Calculated properties

When the (10-10) surface of Mn4FeGe3 [P-31m] is calculated with r2SCAN, the surface energy γ is 1.37 J/m².
When a BaGa₆Ir(001) slab [#123] is calculated with r2SCAN, the surface energy γ is 1.06 J/m².
We ran r2SCAN on the (103) surface of TbCr2Si2C [P4/mmm] and found that its surface energy γ is 1.83 J/m².
When a CaCu₆Ge₂(112) slab [#123] is calculated with r2SCAN, the surface energy γ is 1.23 J/m².
When the (0001) surface of Ca2MgNi16 [R3m] is calculated with r2SCAN, the surface energy γ is 1.83 J/m².
We ran r2SCAN on the (331) facet of Sr₂Nb₂O₇ (strontium pyroniobate) [#227] (remark: may be polar) and found that its surface energy γ is 1.24 J/m².
We ran r2SCAN on the (120) surface of YFe4Si2 [Pnnm] and found that its surface energy γ is 1.90 J/m².
When a CuPt-ordered AsGa₂P(011̄5) slab [#160] is calculated with r2SCAN+rVV10 (remark: may be polar), the surface energy γ is 1.20 J/m².
When a LiPd₄Zn₈(110) slab [#139] is calculated with r2SCAN, the surface energy γ is 1.22 J/m².
When a La₃O₁₂Sb₅(211) slab [#217] is calculated with r2SCAN, the surface energy γ is 0.76 J/m².
We ran r2SCAN on the (11-22) surface of Ti3V2Ge3 [P63/mcm] and found that its surface energy γ is 2.04 J/m².
We ran r2SCAN on an AsBaFZn(114) slab [#129] and found that its surface energy γ is 0.64 J/m².
We ran r2SCAN+rVV10 on the (011) surface of BaSnS3 [Pnma] and found that its surface energy γ is 0.56 J/m².
When the (321) surface of FeSi-type RuSi [P213] is calculated with r2SCAN (remark: may be polar), the surface energy γ is 2.54 J/m².
We ran r2SCAN on an alpha-chromium sesquioxide(011̄2) slab and found that its surface energy γ is 1.63 J/m².
We ran r2SCAN on an Al₃Cu₂(112̄0) slab [#164] and found that its surface energy γ is 1.08 J/m².
When the (001) surface of Hf3Rh2C2 [I4/mmm] is calculated with r2SCAN, the surface energy γ is 1.90 J/m².
When a TiW₇(102) slab [#123] is calculated with r2SCAN, the surface energy γ is 3.67 J/m².
We ran r2SCAN+rVV10 on an In₅P₃S₃(133̄) slab [#8] and found that its surface energy γ is 0.80 J/m².
We ran r2SCAN on a calcite-type gallium orthoborate(011̄8) slab and found that its surface energy γ is 1.15 J/m².
When a BaO₃Ta(211) slab [#221] is calculated with r2SCAN, the surface energy γ is 1.31 J/m².
When a CaP₂Zn₂(101̄1) slab [#164] is calculated with r2SCAN, the surface energy γ is 0.55 J/m².
When a Fe₆Ga₆Sc(001) slab [#71] is calculated with r2SCAN, the surface energy γ is 1.73 J/m².
When a CdS₅Zn₄(011̄1) slab [#156] is calculated with r2SCAN (remark: may be polar), the surface energy γ is 0.56 J/m².